ordered Mg0.125Cd0.875O (space group Cm, no. 8) by DFT (r2SCAN) -> density 6.161 g cm⁻³, nearest-neighbor distance averaged over all atoms 2.126 Å, length of lattice vector a 11.29 Å, length of lattice vector b 7.189 Å, c 8.396 Å, cell angle beta (conventional cell) 132.0 degrees
Lu2SSe2 (space group C2, no. 5) by hybrid DFT (HSE06) -> density 6.726 g cm⁻³, nearest-neighbor distance averaged over all atoms 2.728 Å, length of lattice vector a 6.773 Å, length of lattice vector b 12.30 Å, c 6.770 Å, cell angle beta (conventional cell) 109.0 degrees
Ru2O2BrF3 (space group C2) by r²SCAN+rVV10 -> density 5.143 g cm⁻³, nearest-neighbor distance averaged over all atoms 1.984 Å, length of lattice vector a 4.876 Å, length of lattice vector b 10.11 Å, c 4.891 Å, cell angle beta (conventional cell) 96.16 degrees
LuCl3 (space group P6_3/m, no. 176) by r²SCAN+D3(BJ) -> density 4.834 g cm⁻³, nearest-neighbor distance averaged over all atoms 2.654 Å, length of lattice vector a 7.802 Å, c 3.666 Å, average nearest-neighbor distance at the 2-coordinate Cl site 2.654 Å; vs expt.: LuCl3 (monoclinic, C2/m): density 3.98 g/cm³ (298 K, X-ray density)
Ag2PtI3Br (space group Amm2, no. 38) by DFT (r2SCAN) -> density 6.636 g cm⁻³, nearest-neighbor distance averaged over all atoms 2.687 Å, length of lattice vector a 4.085 Å, length of lattice vector b 12.36 Å, c 8.641 Å, average nearest-neighbor distance at the 8-coordinate Ag site 3.335 Å
Hf3Cu (space group P4/mmm) by DFT (r2SCAN) -> density 12.79 g cm⁻³, nearest-neighbor distance averaged over all atoms 2.896 Å, length of lattice vector a 3.149 Å, c 7.842 Å, average nearest-neighbor distance at the 14-coordinate Hf site 3.187 Å
Y4CoPtPd (space group P2/m, no. 10) by DFT (r2SCAN) -> density 7.476 g cm⁻³, nearest-neighbor distance averaged over all atoms 2.925 Å, length of lattice vector a 8.357 Å, length of lattice vector b 4.821 Å, c 8.383 Å, cell angle beta (conventional cell) 109.6 degrees
Ta7Co (space group Pm-3, no. 200), (001) plane strained biaxially by +1.5% by DFT (r2SCAN) -> density 15.61 g cm⁻³, nearest-neighbor distance averaged over all atoms 2.646 Å, distance from cobalt to the closest atom in its first coordination shell 2.865 Å, distance from Co to its farthest first-shell neighbor 2.927 Å, out-of-plane strain normal to (001) -1.267 %
Pb2HfO4 (space group I4/mmm, no. 139) by hybrid DFT (HSE06) -> density 10.14 g cm⁻³, nearest-neighbor distance averaged over all atoms 2.152 Å, length of lattice vector a 4.101 Å, c 12.80 Å, average nearest-neighbor distance at the 9-coordinate Pb site 2.808 Å
ZrPd2CoSi4 (space group Pm) by DFT (r2SCAN) -> density 6.616 g cm⁻³, nearest-neighbor distance averaged over all atoms 2.359 Å, length of lattice vector a 5.706 Å, length of lattice vector b 3.671 Å, c 5.817 Å, cell angle beta (conventional cell) 101.7 degrees
TiCoPtAl (space group P4_222, no. 93) by DFT (r2SCAN) -> density 9.964 g cm⁻³, nearest-neighbor distance averaged over all atoms 2.580 Å, length of lattice vector a 6.231 Å, c 5.646 Å, average nearest-neighbor distance at the 14-coordinate Pt site 2.790 Å
Mg3Zn5S6Te2 (space group P3m1, no. 156) by DFT (r2SCAN) -> density 3.831 g cm⁻³, nearest-neighbor distance averaged over all atoms 2.402 Å, length of lattice vector a 4.022 Å, c 26.21 Å, average nearest-neighbor distance at the 4-coordinate Mg site 2.480 Å
Sr2MoAgO6 (space group C2/m, no. 12) by DFT (r2SCAN) -> density 5.846 g cm⁻³, length of lattice vector b 5.771 Å, c 5.940 Å, cell angle beta (conventional cell) 126.1 degrees, average nearest-neighbor distance at the 12-coordinate Sr site 2.904 Å
NaMg2InSe4 (space group Ama2) by DFT (PBEsol) -> density 3.716 g cm⁻³, nearest-neighbor distance averaged over all atoms 2.581 Å, length of lattice vector a 8.555 Å, length of lattice vector b 8.556 Å, c 12.27 Å
Cs2KYBr6 (space group P4/mmm, no. 123), P4/mmm ordering, 33% unlike pairs by hybrid DFT (HSE06) -> density 3.436 g cm⁻³, nearest-neighbor distance averaged over all atoms 3.030 Å
SbTeSe4 (space group C2/m, no. 12) by r²SCAN+D3(BJ) -> density 5.787 g cm⁻³, nearest-neighbor distance averaged over all atoms 2.793 Å
YAu2Al2 (space group I4/mmm, no. 139) by DFT (r2SCAN) -> density 9.069 g cm⁻³, nearest-neighbor distance averaged over all atoms 2.695 Å
Ga4Al3Sb2As5 (space group R3m, no. 160) by DFT (r2SCAN) -> density 4.714 g cm⁻³, nearest-neighbor distance averaged over all atoms 2.490 Å, length of lattice vector a 4.110 Å, c 70.64 Å, average nearest-neighbor distance at the 4-coordinate Sb site 2.603 Å
Co2Fe (space group I4/mcm, no. 140) by DFT (PBEsol) -> density 8.755 g cm⁻³, nearest-neighbor distance averaged over all atoms 2.250 Å, length of lattice vector a 5.485 Å, c 4.380 Å, average nearest-neighbor distance at the 10-coordinate Fe site 2.331 Å
Au2Ni2TeO6 (space group C2/m, no. 12) by DFT (PBEsol) (remark: not the ground state) -> density 8.329 g cm⁻³, nearest-neighbor distance averaged over all atoms 1.996 Å, length of lattice vector a 5.218 Å, length of lattice vector b 9.153 Å, c 6.334 Å, cell angle beta (conventional cell) 104.4 degrees
Pb2CdSnS4 (space group Cmmm) by DFT (r2SCAN) -> density 6.509 g cm⁻³, nearest-neighbor distance averaged over all atoms 2.872 Å, length of lattice vector a 8.228 Å, length of lattice vector b 11.63 Å, c 4.125 Å, average nearest-neighbor distance at the 6-coordinate S site 2.912 Å
Mg4CdSnS6 (space group P2/m) by hybrid DFT (HSE06) -> density 3.752 g cm⁻³, nearest-neighbor distance averaged over all atoms 2.634 Å, length of lattice vector a 6.526 Å, length of lattice vector b 3.772 Å, c 9.362 Å, cell angle beta (conventional cell) 90.11 degrees
CoNi3PtGe (space group P3m1, no. 156) by DFT (PBEsol) -> density 11.87 g cm⁻³, nearest-neighbor distance averaged over all atoms 2.385 Å, length of lattice vector a 4.019 Å, c 5.028 Å, average nearest-neighbor distance at the 11-coordinate Pt site 2.607 Å
Pt3Ni3GeSi5 (space group P4mm) by DFT (r2SCAN) -> density 10.10 g cm⁻³, nearest-neighbor distance averaged over all atoms 2.353 Å, length of lattice vector a 3.318 Å, c 14.55 Å, mean radius of the first coordination shell around the platinum site 2.633 Å
FePdSe4 (space group P-1, no. 2) by DFT (r2SCAN) -> density 7.352 g cm⁻³, nearest-neighbor distance averaged over all atoms 2.417 Å, length of lattice vector a 8.440 Å, length of lattice vector b 8.475 Å, c 8.487 Å
Ca2HfO4 (space group I4/mmm, no. 139) by DFT (r2SCAN) (remark: doubtful) -> density 5.415 g cm⁻³
Au2CuSb (space group P4/mmm) by DFT (r2SCAN) -> density 13.11 g cm⁻³, nearest-neighbor distance averaged over all atoms 2.791 Å, length of lattice vector a 3.190 Å, c 7.211 Å, average nearest-neighbor distance at the 14-coordinate Sb site 3.209 Å
Ta2ReS4Se2 (space group P3m1, no. 156) by r²SCAN+D3(BJ) -> density 7.628 g cm⁻³, nearest-neighbor distance averaged over all atoms 2.478 Å, length of lattice vector a 3.335 Å, c 18.85 Å, average nearest-neighbor distance at the 6-coordinate Re site 2.501 Å
RbAg2TlSe2 (space group Pmma) by hybrid DFT (HSE06) -> density 6.391 g cm⁻³, nearest-neighbor distance averaged over all atoms 2.920 Å
SrSn3Ti4O12 (space group Amm2) by DFT (r2SCAN) -> density 5.149 g cm⁻³, nearest-neighbor distance averaged over all atoms 1.960 Å, length of lattice vector a 7.630 Å, length of lattice vector b 7.592 Å, c 9.210 Å, mean radius of the first coordination shell around the tin site 2.442 Å
NaAu3GeTe4 (space group P-43m, no. 215) by DFT (r2SCAN) -> density 7.028 g cm⁻³, nearest-neighbor distance averaged over all atoms 2.773 Å, length of lattice vector a 6.564 Å, average nearest-neighbor distance at the 4-coordinate Ge site 2.717 Å
CuNiO2 (space group R-3m, no. 166) by DFT (r2SCAN) -> density 6.194 g cm⁻³, nearest-neighbor distance averaged over all atoms 1.849 Å, length of lattice vector a 2.913 Å, c 16.88 Å, average nearest-neighbor distance at the 6-coordinate Ni site 1.957 Å